First-principles data

TaMoPt4 (Pmmm) / HSE06 / lowest zone-centre optic mode frequency (negative when imaginary): 77.22 1/cm